Simulation summary

Calculations on Ga2B3 (space group C2/m) with DFT (r2SCAN) yield a cell volume per atom of 12 Å³ per atom. With DFT (r2SCAN), we obtain for SrN2 (space group I4/mmm) a cell volume per atom of 15 Å³ per atom.